{"formula": "cleavage of IrH(PF₃)₄* into IrH(PF₃)₃* and PF₃* on IrSi(011) terminated by Si (axis convention b < a < c)", "xc": "optB88-vdW//rev-vdW-DF2", "remark": "this method puts whole depositions too far uphill", "reaction energy relative to isolated adsorbed species, without coadsorbate interactions [eV]": -1.62}
{"formula": "amorphous Al₂O₃ surface with an OH density of 7.2 nm⁻²", "case": "reaction Mo(C6H6)2 → Mo(C6H6)* + C6H6 at a full inhibitor layer of aniline (bound by aniline + OH* → C6H6N* + H2O; 4.5 per nm²), less one molecule per cell,, 1.11 nm² cell", "xc": "optB88-vdW//r2SCAN+rVV10", "remark": "not checked against measurements; a structure isn't fully relaxed; one patch of a glass that a learned potential made; the slab has a lower form", "reaction energy including product desorption, relative to the separated reactants [eV]": 1.36}
{"formula": "surface step Al(C₂H₅)₂* + RuCl₄* → Al(C₂H₅)₂Cl* + RuCl₃* on the aluminum-terminated (100) face of RuAl", "xc": "rev-vdW-DF2", "remark": "this method puts whole depositions too far uphill; a bond is so stretched that an adsorbate may be little more than its pieces", "reaction energy relative to isolated adsorbed species, without coadsorbate interactions [eV]": -0.77}
{"formula": "amorphous WO3 with 4.1 OH per nm² (a model of tungsten's native oxide)", "case": "reaction RuO4 → RuO4 (which only trades O with the surface, and is left with no bond to it), 1.46 nm² cell", "xc": "HSE06-D3(BJ)//r2SCAN+rVV10", "remark": "not checked against measurements; a product has no bond to the surface, and might desorb; one patch of a glass that a learned potential made", "adsorbed-product state energy with respect to the isolated reactants [eV]": -0.62}
{"formula": "reaction SiF* + H* → HF* + Si* on Si-terminated MnP-type RhSi(011) (axes b < a < c)", "xc": "rev-vdW-DF2", "remark": "not checked against measurements", "reaction energy relative to isolated adsorbed species, without coadsorbate interactions [eV]": 1.26}
{"formula": "CH₃CH(CH₂)NC(CH₃)NCH(CH₃)CH₃ + O → CH₃CH(CH)NC(CH₃)NCH(CH₃)CH₃ + OH reaction with all species adsorbed on Co(0001)", "xc": "optB88-vdW//rev-vdW-DF2", "remark": "not checked against measurements", "reaction energy relative to isolated adsorbed species, without coadsorbate interactions [eV]": 0.21}
{"formula": "the reaction cyclo[CH(SiH)CHCHCHCH]* → cyclo[CH(Si)CHCHCHCH]* + H* on Si-terminated TiSi(210) (axes b < c < a)", "xc": "RPBE//rev-vdW-DF2", "remark": "not checked against measurements", "reaction energy relative to isolated adsorbed species, without coadsorbate interactions [eV]": 0.26}
{"formula": "chlorination of AlCl₃* to AlCl₄* by adsorbed scandocene chloride leaving Cp2Sc* on the Al/Sc-terminated (111) face of Al₃Sc", "xc": "rev-vdW-DF2", "remark": "this method puts whole depositions too far uphill", "reaction energy relative to isolated adsorbed species, without coadsorbate interactions [eV]": 0.62}
{"formula": "decomposition of adsorbed SiCl₃OC(CH₃)(CHC(CH₃)(O)) to adsorbed acetylacetonate and adsorbed SiCl₃ on the silicon-terminated (011) surface of PtSi (indexed with b < a < c)", "case": "acac: acetylacetonate", "xc": "r2SCAN+rVV10//rev-vdW-DF2", "remark": "not checked against measurements; a lower, chelated state may have been missed", "reaction energy relative to isolated adsorbed species, without coadsorbate interactions [eV]": -0.14}
{"formula": "reaction Ir(CH2CHCHCH2)(Cp)* → Ir(Cp)* + CH2CHCHCH2* on Ir(111)", "xc": "r2SCAN+rVV10//rev-vdW-DF2", "remark": "this method puts whole depositions too far uphill", "reaction energy relative to isolated adsorbed species, without coadsorbate interactions [eV]": -3.39}
{"formula": "the reaction MoF3* → MoF2* + F* on Si-terminated hexagonal MoSi2(10-11)", "xc": "rev-vdW-DF2", "remark": "this method puts whole depositions too far uphill; the surface itself rearranges; a bond is so stretched that an adsorbate may be little more than its pieces", "reaction energy relative to isolated adsorbed species, without coadsorbate interactions [eV]": -0.39}
{"formula": "F atom transfer from adsorbed SiF₂I to the Si-terminated NiSi₂(111) surface, leaving SiFI*", "xc": "RPBE//rev-vdW-DF2", "remark": "not checked against measurements", "reaction energy relative to isolated adsorbed species, without coadsorbate interactions [eV]": 0.13}
{"formula": "AlH₂(CH₃)* → AlH(CH₃)* + H* on Al/Ni-terminated NiAl(110)", "xc": "rev-vdW-DF2", "remark": "this method puts whole depositions too far uphill", "reaction energy relative to isolated adsorbed species, without coadsorbate interactions [eV]": -0.21}
{"formula": "Mo(OH)F₄ + H → MoF₄ + H₂O reaction with all species adsorbed on Mo(110)", "xc": "optB88-vdW//rev-vdW-DF2", "remark": "this method puts whole depositions too far uphill", "reaction energy relative to isolated adsorbed species, without coadsorbate interactions [eV]": 0.93}
{"formula": "CH₃(a) → CH₂(a) + H(a) on the Al-terminated (001) face of θ-CuAl₂", "xc": "rev-vdW-DF2", "remark": "not checked against measurements", "reaction energy relative to isolated adsorbed species, without coadsorbate interactions [eV]": -0.02}
{"formula": "the reaction SiClCH3* → CH3* + SiCl* on Co/Si-terminated CoSi(100)", "xc": "r2SCAN+rVV10//rev-vdW-DF2", "remark": "not checked against measurements; the slab's lower magnetic state isn't used", "reaction energy relative to isolated adsorbed species, without coadsorbate interactions [eV]": 0.37}
{"formula": "reaction Mo((CH3)3CNH)(NH3)* → Mo((CH3)3CNH2)(NH2)* on Mo/N-terminated β-Mo2N(001)", "xc": "RPBE//rev-vdW-DF2", "remark": "this method puts whole depositions too far uphill", "reaction energy relative to isolated adsorbed species, without coadsorbate interactions [eV]": -0.40}
{"formula": "surface reaction CHC_ads → C2_ads + H_ads on single-crystal Cu(111)", "xc": "RPBE//rev-vdW-DF2", "remark": "not checked against measurements", "reaction energy relative to isolated adsorbed species, without coadsorbate interactions [eV]": 0.62}
{"formula": "COOH(a) → CO(a) + OH(a) at the Al-terminated Al₃Ti(110) surface", "xc": "r2SCAN+rVV10//rev-vdW-DF2", "remark": "not checked against measurements", "reaction energy relative to isolated adsorbed species, without coadsorbate interactions [eV]": -1.21}
{"formula": "a-InGaZnO₄", "case": "reaction Zn-O + HF → Zn-F + H-O of one molecule with one Zn-O bond, at one 2.08 Å bond picked as typical, with the attacked Zn bonded to 5 O, and the leaving O to 3 Zn and 1 In at angles of 86°, 110° and 116° to the bond", "xc": "r2SCAN on r2SCAN+rVV10 geometries", "remark": "the same calculation in r2SCAN+rVV10 missed its lab check on reaction energies; a learned potential made the glass; other bonds change too; the search is unsure in glasses with a metal; the molecule falls apart with no barrier", "overall reaction energy from the free gas molecule and guest-free glass to the product (negative if downhill) [eV]": -0.31}
{"formula": "a-Si₃N₄ slab terminated by NH₂ (4.3 nm⁻²) and NH (4.3 nm⁻²)", "case": "reaction N-H* + MoCl5 → N-MoCl4* + HCl at a full inhibitor layer of methanesulfonic acid (bound by MeSO3H + NH2* → CH3SO3* + NH3; 3.4 per nm²), 1.16 nm² cell", "xc": "HSE06-D3(BJ)//r2SCAN+rVV10", "remark": "not checked against measurements; its edge-sharing tetrahedra may be unusually reactive; one patch of a glass that a learned potential made; the slab has a lower form", "adsorbed-product state energy with respect to the isolated reactants [eV]": -0.68, "reaction energy including product desorption, relative to the separated reactants [eV]": -0.30}
{"formula": "Si(100)-(2×1):H with one H on each dimer atom", "case": "etch step (*Si)2(*SiH)SiH + H2O2(g) → (*Si)2SiH(OH) + *SiH(OH) (H2O2 breaking the Si-Si dimer bond), 1.18 nm² cell", "xc": "HSE06-D3(BJ)//r2SCAN+rVV10", "remark": "not checked against measurements; other bonds change too", "reaction energy from the separated reactants to the product [eV]": -4.88}
{"formula": "SiClF₃* dissociation to SiClF₂* and F* on NiSi(010) with mixed Ni/Si termination (indexed with b < a < c)", "xc": "r2SCAN+rVV10//rev-vdW-DF2", "remark": "not checked against measurements", "reaction energy relative to isolated adsorbed species, without coadsorbate interactions [eV]": -1.04}
{"formula": "otherwise bare Si₀.₅Ge₀.₅(001)-2×1 surface, biaxially strained by −2.0% to match the in-plane lattice of Si", "case": "reaction GeH2* → GeH* + H* (decomposition of an adsorbed fragment; the group's H moves to a surface Si atom that is two bonds from its site) bridging the two atoms of one dimer (Si and Si), 2.36 nm² cell", "xc": "RPBE//r2SCAN+rVV10", "remark": "not checked against measurements; one random arrangement of the alloy", "ΔE_rxn [eV]": -0.14, "reaction energy for forming the product at the most favourable site found [eV]": -0.25}
{"formula": "bare tetragonal W2N(001), of the β-Mo2N type", "case": "reaction aniline → NHPh* + H* (by N-H scission, on the surface's metal atoms), 1.46 nm² cell", "xc": "rev-vdW-DF2//r2SCAN+rVV10", "remark": "not checked against measurements; its electronic state is in doubt; the slab has a lower form", "adsorbed-product state energy with respect to the isolated reactants [eV]": -3.39}
{"formula": "reaction AlH(acac)* → Al(acac)* + H* on Al/Ir-terminated IrAl(110)", "case": "acac: acetylacetonate", "xc": "optB88-vdW//rev-vdW-DF2", "remark": "this method puts whole depositions too far uphill; a bond is so stretched that an adsorbate may be little more than its pieces", "reaction energy relative to isolated adsorbed species, without coadsorbate interactions [eV]": -0.04}
{"formula": "amorphous SiO₂ surface with an OH density of 4.1 nm⁻²", "case": "reaction O-H* + Hf(MeCp)2Me2 → O-Hf(MeCp)2Me* + CH4 (Hf(MeCp)2Me2 = dimethylbis(methylcyclopentadienyl)hafnium) at a full inhibitor layer of acetic acid (bound by AcOH + OH* → C2H3O2* + H2O; 3.4 per nm²), 1.45 nm² cell", "xc": "r2SCAN+rVV10", "remark": "not checked against measurements; a spectator ligand has slipped on or left its metal; one patch of a glass that a learned potential made; the slab has a lower form", "adsorbed-product state energy with respect to the isolated reactants [eV]": 0.14}
{"formula": "clean (110) surface of tungsten", "case": "reaction MoOF4 → MoF4* + O* at a full inhibitor layer of acetylacetone (enol) (bound by Hacac → C5H7O2* + ½ H2; 2.7 per nm²), 1.48 nm² cell", "xc": "r2SCAN+rVV10", "remark": "not checked against measurements", "adsorbed-product state energy with respect to the isolated reactants [eV]": -1.66}
{"formula": "reaction SiBr* → Br* + Si* on Si-terminated Mo₃Si(110)", "xc": "RPBE//rev-vdW-DF2", "remark": "not checked against measurements", "reaction energy relative to isolated adsorbed species, without coadsorbate interactions [eV]": 0.01}
{"formula": "reaction of adsorbed cyclo[C(CHCH₃)CHCHCHCHCH] with adsorbed O to adsorbed cyclo[C(CHCH₂)CHCHCHCHCH] and OH on Ru(0001)", "xc": "r2SCAN+rVV10//rev-vdW-DF2", "remark": "not checked against measurements", "reaction energy relative to isolated adsorbed species, without coadsorbate interactions [eV]": 0.35}
{"formula": "the reaction CH3O* → HCHO* + H* on Si/Ti-terminated C54-TiSi2(131) (axes a < b < c)", "xc": "RPBE//rev-vdW-DF2", "remark": "not checked against measurements", "reaction energy relative to isolated adsorbed species, without coadsorbate interactions [eV]": 0.71}
{"formula": "clean Si(001)-2×1, with its top layer of Ge", "case": "reaction As (second layer) + Ge (top layer) → As (top layer) + Ge (second layer) (direct exchange between the top two layers; the two bonded atoms swap places directly, with no adatom or vacancy to help), 2.36 nm² cell", "xc": "r2SCAN+rVV10", "remark": "not checked against measurements", "ΔE_rxn [eV]": -0.53}